DFT results

BN (P63mc, #186), wurtzite structure, in tension along [2-1-10], other stresses relaxed by DFT (r2SCAN) → [0001] lateral strain at a longitudinal tensile strain of 1% 0.0 %, [0001] lateral strain at a longitudinal tensile strain of 2.5% -0.1 %, [0001] lateral strain at a longitudinal tensile strain of 5% -0.2 %, [0001] lateral strain at a longitudinal tensile strain of 7.5% -0.4 %, [0001] lateral strain at a longitudinal tensile strain of 10% -0.5 %, [0001] lateral strain at a longitudinal tensile strain of 12.5% -0.6 %